DFT results

r2SCAN+rVV10 and r2SCAN run on CaS₃Sr₂ (Immm) finished: frequency ω of the strongest infrared-active mode = 200 cm^-1, intensity of the strongest IR band = 529 km/mol, ΣI_IR = 2281 km/mol, wavenumber of the highest-lying longitudinal polar phonon = 317 cm^-1
r2SCAN run on Ba5HfN4F2 (Amm2) finished: frequency ω of the strongest infrared-active mode = 500 cm^-1, intensity of the strongest IR band = 1603 km/mol, ΣI_IR = 10324 km/mol, wavenumber of the highest-lying longitudinal polar phonon = 655 cm^-1
r2SCAN+rVV10 and r2SCAN run on Tl2SiSe3 (P-1) finished: frequency ω of the strongest infrared-active mode = 388 cm^-1, intensity of the strongest IR band = 550 km/mol, ΣI_IR = 1394 km/mol, wavenumber of the highest-lying longitudinal polar phonon = 468 cm^-1
r2SCAN+rVV10 and r2SCAN run on As₂H₂Hg₃O₈ (C2/c) finished: frequency ω of the strongest infrared-active mode = 2514 cm^-1, intensity of the strongest IR band = 8899 km/mol, ΣI_IR = 17332 km/mol, wavenumber of the highest-lying longitudinal polar phonon = 2605 cm^-1
r2SCAN run on In3GaO6 (R-3) finished: frequency ω of the strongest infrared-active mode = 349 cm^-1, intensity of the strongest IR band = 2202 km/mol, ΣI_IR = 6663 km/mol, wavenumber of the highest-lying longitudinal polar phonon = 645 cm^-1
r2SCAN and HSE06 run on O₆RuY₃ (R-3) finished: frequency ω of the strongest infrared-active mode = 394 cm^-1, intensity of the strongest IR band = 2971 km/mol, ΣI_IR = 8912 km/mol, wavenumber of the highest-lying longitudinal polar phonon = 662 cm^-1
r2SCAN and HSE06 run on Cu2ScO4 (C2/c) finished: frequency ω of the strongest infrared-active mode = 604 cm^-1, intensity of the strongest IR band = 676 km/mol, ΣI_IR = 4401 km/mol, wavenumber of the highest-lying longitudinal polar phonon = 709 cm^-1
r2SCAN run on F₁₄Sr₄Zn₃ (P-62m) finished: frequency ω of the strongest infrared-active mode = 257 cm^-1, intensity of the strongest IR band = 650 km/mol, ΣI_IR = 4502 km/mol, wavenumber of the highest-lying longitudinal polar phonon = 499 cm^-1
r2SCAN+rVV10 and r2SCAN run on AgBi₅S₈ (F-43m) finished: frequency ω of the strongest infrared-active mode = 219 cm^-1, intensity of the strongest IR band = 4489 km/mol, ΣI_IR = 7973 km/mol, wavenumber of the highest-lying longitudinal polar phonon = 278 cm^-1
r2SCAN run on LiSe₂Y (R-3m) finished: frequency ω of the strongest infrared-active mode = 154 cm^-1, intensity of the strongest IR band = 1180 km/mol, ΣI_IR = 1758 km/mol, wavenumber of the highest-lying longitudinal polar phonon = 313 cm^-1
PBEsol+U run on Ca₄O₆Rh (R-3c) finished: frequency ω of the strongest infrared-active mode = 495 cm^-1, intensity of the strongest IR band = 1845 km/mol, ΣI_IR = 8600 km/mol, wavenumber of the highest-lying longitudinal polar phonon = 598 cm^-1
r2SCAN+U and HSE06 run on Br₆Cs₂U (Fm-3m) finished: frequency ω of the strongest infrared-active mode = 187 cm^-1, intensity of the strongest IR band = 409 km/mol, ΣI_IR = 561 km/mol, wavenumber of the highest-lying longitudinal polar phonon = 205 cm^-1